First-principles data

Within PBEsol+DMFT, Zn at the Cr position (Zn(Cr)) in Mg₂InCr₃S₈ [R3̄m] (1 in 6) (remark: not the ground state) is found to have a maximum dynamically screened moment of a d shell in the paramagnetic state of 3.136 μB and a maximum instantaneous local moment of a d shell of 3.341 μB.
Within PBEsol+DMFT, SmCoGe [Pnma] is found to have a maximum dynamically screened moment of a d shell in the paramagnetic state of 0.188 μB, a maximum instantaneous local moment of a d shell of 1.448 μB and a mass enhancement factor of 1.343.
MoMnGaN [P3̄m1] was studied in PBEsol+DMFT, where its maximum dynamically screened moment of a d shell in the paramagnetic state equals 1.762 μB and its maximum instantaneous local moment of a d shell equals 2.528 μB.
HfFePd₆ [P6₃/mmc] was studied in PBEsol+DMFT, where its maximum dynamically screened moment of a d shell in the paramagnetic state equals 3.008 μB and its maximum instantaneous local moment of a d shell equals 3.111 μB.
Fe at the Mg position (Fe(Mg)) in magnesium aluminate [I4₁/amd] (1 in 4) was studied in PBEsol+DMFT, where its maximum dynamically screened moment of a d shell in the paramagnetic state equals 3.848 μB and its maximum instantaneous local moment of a d shell equals 3.868 μB.
Within PBEsol+DMFT, a neutral Nb vacancy (site 4 of 4) in Ta2Nb4As3P3 [Cm] (36-atom cell) is found to have a maximum dynamically screened moment of a d shell in the paramagnetic state of 0.129 μB and a maximum instantaneous local moment of a d shell of 1.724 μB.
HfZr₂V₂N₅ [R3̄m] was studied in PBEsol+DMFT (remark: not the ground state), where its maximum dynamically screened moment of a d shell in the paramagnetic state equals 1.691 μB and its maximum instantaneous local moment of a d shell equals 2.289 μB.
Ti₃IrCo₂ [P3̄m1] was studied in PBEsol+DMFT, where its maximum dynamically screened moment of a d shell in the paramagnetic state equals 0.792 μB, its maximum instantaneous local moment of a d shell equals 1.619 μB and its mass enhancement factor equals 1.885.
Within PBEsol+DMFT, a (010) slab of Co₂Ni₃As₂ (about 11 Å thick (on the ordered crystal's own axes), with Fe for the outermost Co) is found to have a maximum dynamically screened moment of a d shell in the paramagnetic state of 2.312 μB and a maximum instantaneous local moment of a d shell of 2.586 μB.
Within PBEsol+DMFT, neutral antisite Mn on the Al sublattice (Mn(Al)) (12-fold site) in Mn₂CoAl₃ [P4/mmm] (24-atom cell) is found to have a maximum dynamically screened moment of a d shell in the paramagnetic state of 3.180 μB and a maximum instantaneous local moment of a d shell of 3.440 μB.
HfIrCoGa [F-43m] was studied in PBEsol+DMFT, where its maximum dynamically screened moment of a d shell in the paramagnetic state equals 0.716 μB, its maximum instantaneous local moment of a d shell equals 1.517 μB and its mass enhancement factor equals 2.260.
Fe at the Mn position (Fe(Mn)) in TaNbMoMn [P4mm] (1 in 8) was studied in PBEsol+DMFT, where its maximum dynamically screened moment of a d shell in the paramagnetic state equals 0.448 μB and its maximum instantaneous local moment of a d shell equals 1.924 μB.